{"formula": "ScTiNi2(110) surface", "sg": "P4/mmm", "case": "slab thickness = 8.5 Å", "xc": "BEEF-vdW", "density of states within about 0.2 eV of the Fermi energy [states/eV per atom]": 0.916}
{"formula": "CsMgH3", "sg": "R-3m", "case": "Na at the Mg position (NaMg) (site 1 of 2), 8.33% Na-doped", "xc": "mBJ", "remark": "doubtful", "total spin moment per cell [Bohr magnetons]": 1}
{"formula": "Ti2V2C3N(11-20) surface", "sg": "R-3m", "case": "slab thickness = 5.9 Å", "xc": "GGA-PBEsol", "theoretical energy gap [eV]": 0.0}
{"formula": "Co4AgSe8", "sg": "F-43m", "case": "(001) surface, 10.0 Å film", "xc": "HSE06", "theoretical energy gap [eV]": 0.0}
{"formula": "MgCd5La8Ge2", "sg": "I4/mmm", "xc": "PET-OMAD-S (machine-learned potential)", "E_f [eV atom⁻¹]": -0.5}
{"formula": "Sc4Pd2NiZn", "sg": "R-3m", "case": "Cd at the Zn position (CdZn), 1-in-4 replacement", "xc": "HSE06", "density of states within about 0.4 eV of the Fermi energy [states/eV per atom]": 0.543}
{"formula": "Pb6Te3Se2S", "sg": "Pmm2", "xc": "GGA-PBEsol", "remark": "doubtful: the gap is so narrow that the bands may be crossed or inverted", "theoretical energy gap [eV]": 0.1}
{"formula": "La2Pd2O5(110) surface", "sg": "P4_2/m", "case": "slab thickness = 9.4 Å", "xc": "HISS", "E_vac − E_CBM [eV]": 1.8}
{"formula": "Y2CF2", "sg": "P-3m1", "case": "(11-20) surface, 5.4 Å film", "xc": "GGA-PBEsol", "surface formation energy [J m⁻²]": 1.7}
{"formula": "Rb2CdF2Cl2", "case": "slab cut parallel to the (100) plane, around 9 Å in thickness, indices relative to the ordered structure's axes, outermost Cd exchanged for Hg", "xc": "HSE06", "theoretical energy gap [eV]": 4.3}
{"formula": "Cu2GeS3 (copper germanium sulphide)", "sg": "Imm2", "case": "Si at the Cu position (SiCu), 1-in-10 replacement", "xc": "r²SCAN", "a [angstrom]": 4.028, "lattice constant b [angstrom]": 11.06, "c [angstrom]": 5.092, "mean distance between the dopant and its 4 nearest neighbours [angstrom]": 2.167, "per-atom volume change ΔV/V0 [%]": 3.293}
{"formula": "Sr2ZnS3", "sg": "Pnma", "case": "Bi at the Zn position (BiZn), 1-in-8 replacement", "xc": "r2SCAN+SOC", "remark": "doubtful: it includes the strain energy of another functional's geometry", "substitution energy [eV]": 3.8}
{"formula": "MnRuCoGa", "sg": "F-43m", "case": "Al substituting for Ga, 1 in 8", "xc": "r²SCAN", "substitution energy [eV]": -0.6}
{"formula": "Ge2SnSiO8", "sg": "Imm2", "xc": "GGA-PBEsol", "E_f [eV atom⁻¹]": -2.0}
{"formula": "V2FePt6(10-10) surface", "sg": "P-62m", "case": "slab thickness = 6.4 Å", "xc": "HSE12s", "remark": "not the ground state", "theoretical energy gap [eV]": 0.0}
{"formula": "Nb4RhPt3", "sg": "P4/mmm", "case": "Ti at the Nb position (TiNb) (next to 4 Nb and 8 Pt), 1-in-16 replacement", "xc": "HSE06", "remark": "doubtful", "substitution energy [eV]": -0.4}
{"formula": "post-perovskite magnesium metagermanate", "sg": "Cmcm", "case": "Ga at the Mg position (GaMg), 1-in-6 replacement", "xc": "N12", "remark": "doubtful", "total spin moment per cell [Bohr magnetons]": 0.332, "maximum local spin moment [Bohr magnetons]": 0.125}
{"formula": "AgC4N3 (silver(I) tricyanomethanide)", "sg": "Ima2", "xc": "r2SCANh", "theoretical max. energy gap near EF [eV]": 4.447, "theoretical gap between the highest occupied and lowest unoccupied levels [eV]": 4.447}
{"formula": "SrBiAs(001) surface", "sg": "Cmcm", "case": "slab thickness = 10.8 Å", "xc": "SG4", "WF [eV]": 3.5}
{"formula": "Ti6Co7Al16", "sg": "Fm-3m", "case": "neutral Co-on-Ti antisite, 29-atom cell, from the pure elements", "xc": "LDA", "remark": "doubtful: it includes the strain energy of another functional's geometry", "defect formation energy [eV]": 0.4}
{"formula": "MgNiO3(100) surface", "sg": "Pnma", "case": "slab thickness = 7.7 Å", "xc": "AM05", "density of states within about 0.2 eV of the Fermi energy [states/eV per atom]": 0.555}
{"formula": "ThPtIn", "sg": "P-62m", "case": "neutral Th vacancy (VTh), pure-element reservoirs, 27-atom supercell", "xc": "r2SCAN+D3(BJ)", "defect formation energy [eV]": 3.5}
{"formula": "RuNiCuAl2", "sg": "I4mm", "xc": "r²SCAN", "E_f [eV atom⁻¹]": -0.5}
{"formula": "Sc4Ru3Co(100) surface", "sg": "I4/mmm", "case": "slab thickness = 4.4 Å", "xc": "HSE03", "WF [eV]": 3.6}
{"formula": "ZnCd2In3P3Se3", "sg": "Cm", "xc": "GW (G₀W₀@PBEsol)", "theoretical energy gap [eV]": 1.2}
{"formula": "TiPt4Se5Te5", "sg": "P3m1", "case": "S at the Te position (STe) (site 2 of 5), 1-in-15 replacement", "xc": "HSEsol", "total spin moment per cell [Bohr magnetons]": 0.077, "maximum local spin moment [Bohr magnetons]": 0.044}
{"formula": "HfZrTi4N6", "sg": "P3m1", "xc": "MS-PBEl", "density of states within about 0.4 eV of the Fermi energy [states/eV per atom]": 0.386}
{"formula": "Ni2Zn3Ge", "sg": "Fd-3m", "case": "Fe at the Ni position (FeNi), 1-in-8 replacement", "xc": "GGA-PBEsol", "substitution energy [eV]": 0.7}
{"formula": "CdNiF4", "case": "(010) film, about 10 Å thick ({110} on the underlying tetragonal axes), with Br for the outermost F", "xc": "GGA-PBEsol", "WF [eV]": 5.2}
{"formula": "Pt4Ag(100) surface", "sg": "I4/m", "case": "slab thickness = 9.4 Å", "xc": "GGA-PBEsol", "density of states within about 0.2 eV of the Fermi energy [states/eV per atom]": 1.511}
{"formula": "Mg2Si (dimagnesium silicide)", "sg": "Pnma", "case": "Pb at the Mg position (PbMg) (12-fold site), 1-in-16 replacement", "xc": "r²SCAN", "substitution energy [eV]": 1.4}
{"formula": "Y5ZrN6(010) surface", "sg": "C2/m", "case": "slab thickness = 15.3 Å", "xc": "TASK", "density of states within about 0.2 eV of the Fermi energy [states/eV per atom]": 0.181}